Calculated properties

Ca2PdPtO6 [P312, #149] / optB88-vdW (remark: doubtful: it includes the strain energy of another functional's geometry) / enthalpy of mixing ΔH_mix from the P6322 end members CaPdO3 and CaPtO3 -2.607 meV atom⁻¹